Simulation summary

| formula | space group | case | theory | energy of substitution [eV] |
|---|---|---|---|---|
| tetragonal Au5 Mg1 Sr1 | I-4m2, No. 119 | Cd at the Mg position, 1/4 substitution | r²SCAN | 0.72 |